1. TiSi₂ (Fddd, orthorhombic), V_Si–Br complex: PBEsol on rescaled r²SCAN geometries (remark: not checked against measurements) log10 of the vacancy-to-host-atom ratio at which half of the bromine is trapped at 100 °C -71.5, log10 of the vacancy-to-host-atom ratio at which half of the bromine is trapped at 400 °C -39.7, log10 of the vacancy-to-host-atom ratio at which half of the bromine is trapped at 800 °C -24.9
2. Ru (P6₃/mmc, hexagonal), one bromine atom captured by a single vacancy: PBEsol on rescaled r²SCAN geometries (remark: not checked against measurements; the small cell strains the interstitial, raising its energy) log10 of the vacancy-to-host-atom ratio at which half of the bromine is trapped at 100 °C -120.5, log10 of the vacancy-to-host-atom ratio at which half of the bromine is trapped at 400 °C -67.5, log10 of the vacancy-to-host-atom ratio at which half of the bromine is trapped at 800 °C -43.0